CoCuSn$_2$ (P$\bar{3}$m1) / DFT-PBEsol / elastic constant C33 187.6 GPa / elastic constant C44 70.08 GPa / Poisson's ratio (Hill average) 0.319
InAlO3 (R3c) / DFT-PBEsol / elastic constant C33 250.9 GPa / elastic constant C44 93.61 GPa / highest zone-centre vibration of the computed cell 676.4 cm⁻¹ / Poisson's ratio (Hill average) 0.263 / longitudinal speed of sound in a polycrystal 7.164 km/s / transverse speed of sound in a polycrystal 4.061 km/s
CeZrO$_2$S$_2$ (R3m) / PBE+D3(BJ) / elastic constant C33 52.58 GPa / elastic constant C44 7.55 GPa / Poisson's ratio (Hill average) 0.316
Ru2PtNi2Al5 (P4/mmm) / DFT-PBEsol / elastic constant C33 318.6 GPa / elastic constant C44 108.6 GPa / Poisson's ratio (Hill average) 0.300 / longitudinal speed of sound in a polycrystal 6.121 km/s / transverse speed of sound in a polycrystal 3.273 km/s / elastic Debye temperature 464.5 K